Simulation summary

r2SCAN run on Pd3Cu4Ag (I4/mmm) finished: colour CIELAB (L*) = 83, colour CIELAB (a*) = 0.00, colour CIELAB (b*) = 6, colour CIELAB (C*) = 6
r2SCAN run on Ti4Nb3Bi (P4/mmm) finished: colour CIELAB (L*) = 78, colour CIELAB (a*) = 1, colour CIELAB (b*) = 3, colour CIELAB (C*) = 3
r2SCAN run on Sr3Ge5 (Cmcm) finished: colour CIELAB (L*) = 72, colour CIELAB (a*) = -1, colour CIELAB (b*) = -5, colour CIELAB (C*) = 5
r2SCAN run on LaCoGeSi2 (I4mm) finished: colour CIELAB (L*) = 79, colour CIELAB (a*) = -1, colour CIELAB (b*) = 3, colour CIELAB (C*) = 3
r2SCAN run on LaAgAl (P-62m) finished: colour CIELAB (L*) = 81, colour CIELAB (a*) = -1, colour CIELAB (b*) = 3, colour CIELAB (C*) = 3
r²SCAN+rVV10 run on BaSr2Pt (Cmcm) finished: colour CIELAB (L*) = 78, colour CIELAB (a*) = -3, colour CIELAB (b*) = 17, colour CIELAB (C*) = 17
r2SCAN run on Y5Pd4In (P4/mmm) finished: colour CIELAB (L*) = 75, colour CIELAB (a*) = -1, colour CIELAB (b*) = 10, colour CIELAB (C*) = 10
r2SCAN run on Ba4Ag2Au5 (P2/m) finished: colour CIELAB (L*) = 73, colour CIELAB (a*) = -2, colour CIELAB (b*) = 5, colour CIELAB (C*) = 5